{"compound": "Al2O3 on As-terminated In0.5Ga0.5As(001)", "system": "Ga atom (bonded to 4 As at 2.48 to 2.50 Å; 8.4 Å into the In0.5Ga0.5As from the interface) in a stack", "method": "r2SCAN ΔSCF on HSE06 geometries", "remark": "atoms' shifts narrowly missed their lab check; one small model of the interface; the alloy is an ordered stand-in", "Ga 2p binding energy shift relative to the average inside the In0.5Ga0.5As layer [eV]": 0.01}
{"compound": "indium gallium zinc oxide", "space_group": "R3m, No. 160", "system": "iron substituting for gallium, ordered structure, charge state +1, 4 unpaired electrons", "method": "r2SCAN", "on-site force constant of Fe along the softest direction [eV/Å²]": 21.9, "middle eigenvalue of the on-site force-constant matrix of Fe [eV/Å²]": 21.9, "on-site IFC of Fe (stiffest axis) [eV/Å²]": 25.4}
{"compound": "HfCp(NMe2)3 adsorbed on bare TiN(111), ending in Ti", "system": "associative (non-dissociative) adsorption at 0.68 nm⁻²", "method": "vdW-DF2", "remark": "the same calculation in r2SCAN+rVV10 missed its lab check; partly dissociated, with a bond stretched by over 18%; at best metastable, as a reacted form is lower in r2SCAN+rVV10", "E_slab+ads − E_slab − E_ads,free [eV]": -2.16}
{"compound": "monoclinic (P21/c) HfO2 with Al on 12.5% of the cation sites and compensating vacancies on 3.12% of the O sites", "system": "clamped to the polar phase's (001) plane at 0% biaxial strain, in its own lowest orientation, one quasi-random Hf28Al4O62 cell", "method": "r2SCAN+rVV10", "density ρ [g/cm3]": 9.494, "effective polar optical phonon frequency [cm-1]": 338}
{"compound": "InGaZnO4 (R3m) with Si on 6.25% of the In sites (7.7×10²⁰ cm⁻³)", "system": "crystal with Ga and Zn in separate layers, periodic array of neutral dopants, at the undoped r2SCAN lattice, no spin-orbit coupling", "method": "TASK on r2SCAN geometries", "remark": "not checked against measurements", "Fermi level referenced to the CBM in the charged, jellium-compensated undoped cell with as many conduction electrons [eV]": 0.925}
{"compound": "gas-phase dissociative ionization e⁻ + BCl3(thf) → BCl3 + THF⁺ + 2 e⁻", "system": "thf: tetrahydrofuran", "method": "ωB97M-V//ωB97X-D3(BJ)", "remark": "not checked against measurements", "thermochemical threshold at 0 K [eV]": 10.00}
{"compound": "unpassivated, adsorbate-free Ge(001) surface, 2×1", "system": "neutral B atom on Ge's site, surface supercell of 1.28 nm²", "method": "RPBE//r2SCAN+rVV10", "remark": "r2SCAN+rVV10 missed its lab check", "ΔE(9→top), negative when favorable [eV]": 0.49, "E(layer 3, between dimer rows) − E(layer 9) [eV]": 0.24, "segregation energy to the 3rd atomic layer from the 9th, under a dimer row (negative = energetically favored) [eV]": 0.01, "ΔE(9→4) between dimer rows, negative when favorable [eV]": 0.17, "E(layer 4, under a dimer row) − E(layer 9) [eV]": -0.18, "layer-9-to-layer-6 segregation energy, negative values favour segregation [eV]": -0.01}
{"compound": "the gas-phase ligand exchange TiCpCl3 + Al(CH3)3 → Ti(CH3)CpCl2 + Al(CH3)2Cl", "method": "transition-state theory with Eckart tunneling on ωB97M-V//ωB97X-D3(BJ)", "remark": "not checked against measurements; overstated, as the saddle lies below the reactants", "common logarithm of the high-pressure limiting rate coefficient in cm³ molecule⁻¹ s⁻¹ at 100 °C": -17.3, "common logarithm of the high-pressure limiting rate coefficient in cm³ molecule⁻¹ s⁻¹ at 200 °C": -17.2, "common logarithm of the high-pressure limiting rate coefficient in cm³ molecule⁻¹ s⁻¹ at 300 °C": -17.1, "common logarithm of the high-pressure limiting rate coefficient in cm³ molecule⁻¹ s⁻¹ at 400 °C": -16.9}
{"compound": "hydroxylated m-HfO2(-111) with 2.3 terminal and 2.3 bridging OH plus 2.3 H2O per nm²", "system": "etch step *Hf + *OH + HF(g) + NH3(g) → *Hf-F + H2O(g) + NH3(g) (HF turning OH into H2O, with NH3 as the proton's relay), cell area 1.31 nm²", "method": "rev-vdW-DF2//r2SCAN+rVV10", "remark": "not checked against measurements", "combined adsorption energy of the two reactant molecules before reaction (negative = exothermic) [eV]": -1.98, "ΔE (separated reactants → separated products) [eV]": -0.25, "overall reaction energy at the most favorable site found, separated reactants to separated products [eV]": -0.46}
{"compound": "gas-phase dissociation TaF5(OMe2)⁺ (in loosely held pieces) → TaF5 + Me2O⁺", "method": "ωB97M-V//ωB97X-D3(BJ)", "remark": "not checked against measurements", "dissociation energy at 0 K [eV]": 0.33}
{"compound": "polar Pca2₁ phase of Hf0.5Zr0.5O2 with 12.5 cat.% In and 12.5 cat.% Ta", "system": "stress-free, Hf12Zr12In4Ta4O64 SQS supercell, one configuration", "method": "r2SCAN+rVV10", "density ρ [g/cm3]": 8.461, "effective polar optical phonon frequency [cm-1]": 303}
{"compound": "dizirconium silicide", "space_group": "I4/mcm, No. 140", "system": "r2SCAN-relaxed structure", "method": "LAK", "product of bulk resistivity and electron mean free path for current along a, with constant mean free path [×10⁻¹⁶ Ω m²]": 30.0, "ρ₀λ product along c (constant mean free path approximation) [×10⁻¹⁶ Ω m²]": 12.0, "ρλ (constant λ, from direction-averaged σ) [×10⁻¹⁶ Ω m²]": 20.0}